With DFT-HSE06, we obtain for the Hf_Si–Cu_i center in low quartz (silica) (charge +2, spin 1/2, about C1 symmetry, nucleus: Cu with 4 O at 1.89 to 2.24 Å, part of the defect and with the most spin) (remark: transition-metal guests' couplings missed their lab check; much of the isotropic part may be the PAW potential's error; the orbital term is left out, and may be large) a principal ⁶³Cu hyperfine value (smallest in size) of -57.2 MHz, a principal ⁶³Cu hyperfine value (middle in size) of -493 MHz, a principal ⁶³Cu hyperfine value (largest in size) of 545 MHz and a core-polarization part of the isotropic ⁶³Cu hyperfine coupling of -234 MHz.
Calculations on the Ba_Hf–Cu_i center in monoclinic hafnium oxide (charge +1, spin 1, about C1 symmetry, nucleus: Cu with 4 O at 1.90 to 1.93 Å and 2 Hf at 2.55 to 2.56 Å, part of the defect and with the most spin) with DFT-HSE06 (remark: transition-metal guests' couplings missed their lab check; much of the isotropic part may be the PAW potential's error; the orbital term is left out, and may be large) yield a principal ⁶³Cu hyperfine value (smallest in size) of -58.9 MHz, a principal ⁶³Cu hyperfine value (middle in size) of -62.9 MHz, a principal ⁶³Cu hyperfine value (largest in size) of -445 MHz and a core-polarization part of the isotropic ⁶³Cu hyperfine coupling of -95.9 MHz.